Calculated properties

crystal, case, functional, remark, "film thickness from the topmost atom of the uncoated substrate to the topmost atom of the monolayer, ignoring hydrogen [Å]"
clean NiAl(110) surface, "ordered monolayer of the phosphonic acid C7H9O3P (R-PO(OH)2 → RPO3H* + ½ H2, R = benzyl), 2-molecule cell, 4.33 molecules/nm²", rev-vdW-DF2, this kind of calculation missed its lab check, 7.9
(001) face of bare monoclinic WO₃, "ordered monolayer of the thiol C6HF5S (R-SH → RS* + H*, R = pentafluorophenyl, H* on a surface anion), 1-molecule cell, 1.84 molecules/nm²", rev-vdW-DF2, "this kind of calculation missed its lab check; protons moved, so the layer isn't quite the equation's product", 3.7